Simulation summary

r2SCAN+rVV10 gives a top Si atom (originally bonded to 4 O) carrying 3 OiPr (the surface has 3 H on its O atoms) on amorphous SiO2 with 1.4 free OH per nm² (1.45 nm² cell) (remark: another Si also takes a fifth neighbour, which the equation doesn't show; one patch of a glass that a learned potential made; the site is in a strained three-membered ring; the surface is metastable, as it has a lower form) an atomic charge of Si from Bader analysis of 3.33 e, an overall QTAIM (Bader) charge of the ligands of -2.43 e, a Si atom outward displacement of 1.83 Å, a shortest silicon–surface bond length of 1.62 Å and a number of unbroken bonds between the Si atom and the surface of 1.